DFT results

compound & system & method & remark & energy of reaction with all species adsorbed separately [eV] \\
\hline
reaction Ni(tmeda)Cl* + AlH3Cl* → NiH(tmeda)Cl* + AlH2Cl* on Al-terminated Ni2Al3(10-11) & tmeda: tetramethylethylenediamine & RPBE//rev-vdW-DF2 & this method puts whole depositions too far uphill & 0.09 \\
H$_{2}$O* → OH* + H* step on an Ir(111) slab with 2.5 Me-amd per nm² already adsorbed & 1.61 nm² cell, Me-amd: N,N'-dimethylacetamidinate & r²SCAN+rVV10//rev-vdW-DF2 & not checked against measurements & 0.12 \\